Simulation summary

Formula & Space group & Method & Density of states within about 0.2 eV of the Fermi energy [states/eV per atom] & Average v_F [10⁵ m/s] & Arithmetic mean of the Voigt and Reuss shear moduli [GPa] & Young's modulus (Voigt–Reuss–Hill average) [GPa] & Second-order elastic constant C11 [GPa] & Second-order elastic constant C12 [GPa] \\
\hline
InS & Fm-3m & SCAN & 0.467 & 7.971 & 12.34 & 34.87 & 76.33 & 62.18 \\